Cu3S2Se2(100) surface in I213 by r²SCAN => surface formation energy 0.0 J/m2
B2C14Ca(001) surface in Cmmm by r²SCAN => surface formation energy 0.5 J/m2
BaMg3Zn2 in P6/mmm, (20-21) surface by r²SCAN => surface formation energy 0.7 J/m2
C40Si39Ti(10-1) surface in Pm by r²SCAN (remark: may be polar) => surface formation energy 3.5 J/m2